We ran HISS on tetragonal GaAu₂LaSi (P4/nmm) and found that its calculated E_gap is 0.00 eV.

When a sheet of monoclinic Mo₂TaS₃Se₃ (Cm) (N = 2 layers) is calculated with r²SCAN+D3(BJ) (remark: doubtful), the electron work function is 5.71 eV.

When the tetragonal SnAuMg₂ (110) surface (P4/mmm) (slab thickness = 11.5 Å) is calculated with PET-OMat-S (machine-learned potential), the E_surf is 0.60 J m⁻².

When an Y_Sc center in tetragonal Sn₂Cu₅Sc (P4/mmm) (1 out of 4) is calculated with vdW-DF2, the density of electronic states g(E) within roughly 0.4 eV on either side of the Fermi level is 0.331 states/eV per atom.

When RbGa2F7 (Cmmm) is calculated with DFT (r2SCAN), the enthalpy of formation is -2.88 eV/atom.

When Mn substituting for Mo (next to 4 Mo and 4 Nb) in Nb2WMo4 (R3m) (1 in 16) is calculated with r²SCAN+rVV10 (remark: doubtful: it includes the strain energy of another functional's geometry), the ΔE_sub is 0.84 eV.

We ran mBEEF on the trigonal SnPd₆La₂ (101̄1) surface (P3̄m1) (slab thickness = 3.9 Å) and found that its electron work function is 3.15 eV.

We ran r²SCAN+D3(BJ) on the (001) surface of Ba2NbN3 (C2/c) (13.1 Å film) and found that its calculated E_gap is 2.19 eV.